DFT results

formula; symmetry; case; theory; remark; γ_surf [J m-2]; measured
Sn4Ag; P4/nbm; (101) slab, 4.4 Å film; SOGGA; doubtful: it includes the strain energy of another functional's geometry; 0.61; -
MgNi2P2; I4/mmm; (100) surface, 5.7 Å film; MACE-MPA-0 (machine-learned potential); -; 0.88; -
Mo2TaB2; P4/mbm; (100) slab, 9.1 Å film; GGA-PBEsol; -; 3.29; -
Mg2Ba3As4; C2/m; (010) slab, 6.8 Å film; GGA-PBEsol; -; 0.79; -
Sn2Al2La3; Immm; (100) slab, 8.8 Å film; HSEsol; doubtful: it includes the strain energy of another functional's geometry; 1.16; -
NiCoSi; Pnma; (110) slab, 7.3 Å film; HSE; doubtful: it includes the strain energy of another functional's geometry; 0.89; -
FeVTa6; I4/mmm; (100) slab, 6.7 Å film; r²SCAN; -; 2.73; -
Zn3Zr2Hf; P4/mmm; (110) slab, 11.6 Å film; vdW-DF-C09; doubtful: it includes the strain energy of another functional's geometry; 2.29; -
PbZrO4; I4_1md; (110) slab, 9.8 Å film; r2SCAN+rVV10; doubtful: it includes the strain energy of another functional's geometry; 1.42; -
NiZrGe; Pnma; (001) slab, 14.6 Å film; HSE; doubtful: it includes the strain energy of another functional's geometry; 2.59; -
AcOH; R-3m; (10-10) surface, 7.2 Å film; HISS; doubtful: it includes the strain energy of another functional's geometry; 1.09; -
GaAg2BO4; I-4; (100) slab, 12.1 Å film; MACE-MPA-0 (machine-learned potential); -; 0.85; -
Ti2Te3; C2/m; (010) slab, 7.5 Å film; PET-MAD-S 1.6 (machine-learned potential); -; 0.74; -
RuPt8; I4/mmm; (110) surface, 17.6 Å film; HISS; doubtful: it includes the strain energy of another functional's geometry; 1.95; -
Pd2ZrMg; Fm-3m; (110) slab, 4.6 Å film; EAM (force field); -; 1.31; -
NbScGe; P4/nmm; (001) slab, 7.4 Å film; GGA-PBEsol; -; 1.21; -
Co4LaB4; P4_2/n; (001) slab, 3.8 Å film; HSE; doubtful: it includes the strain energy of another functional's geometry; 2.66; -
ZnAu3Y3Mg2; Amm2; (010) slab, 13.0 Å film; optB88-vdW; doubtful: it includes the strain energy of another functional's geometry; 1.55; -
Ta6W5Ru; Immm; (001) surface, 20.3 Å film; N12; doubtful: it includes the strain energy of another functional's geometry; 3.36; -
Sn2Ni3Sb; Cmcm; (100) slab, 17.7 Å film; HSE; doubtful: it includes the strain energy of another functional's geometry; 1.36; -
Sn2SiGe2; C2/m; (010) slab, 3.8 Å film; r²SCAN; -; 0.46; -
cubic CeO2; -; (111) slab, 15.6 Å film; optB88-vdW; doubtful: it includes the strain energy of another functional's geometry; 0.86; CeO2 (Fm-3m): mean surface energy = 1.16 J/m² (surface enthalpy, anhydrous surface, averaged over facets, calorimetry on nanoparticles)
Ca3Ag2Zn; Cmmm; (100) surface, 12.8 Å film; GGA-PBEsol; -; 0.69; -
Al5Cu4Co; C2/m; (100) slab, 20.0 Å film; SG4; doubtful: it includes the strain energy of another functional's geometry; 1.91; -
MoNbTi; P3m1; (11-20) slab, 8.9 Å film; r²SCAN; -; 2.33; -
GaSb; I-4m2; (100) surface, 5.5 Å film; GGA-PBEsol; -; 0.29; -
Hf2MgO5; Cmcm; (001) slab, 15.5 Å film; GGA-PBEsol; -; 1.84; -
NiCuAl; I4mm; (110) surface, 4.1 Å film; LDA; doubtful: it includes the strain energy of another functional's geometry; 2.03; -
Ga4Mn2Y; I4/mmm; (101) slab, 12.1 Å film; HSEsol; doubtful: it includes the strain energy of another functional's geometry; 0.92; -
Hf2Nb2Zn; I4/mmm; (110) surface, 9.4 Å film; r²SCAN; -; 2.00; -
RhTi2; Cmcm; (001) slab, 4.3 Å film; GGA-PBEsol; -; 2.04; -
AuRbC2; P4/mmm; (110) slab, 12.6 Å film; GGA-PBEsol; -; 0.13; -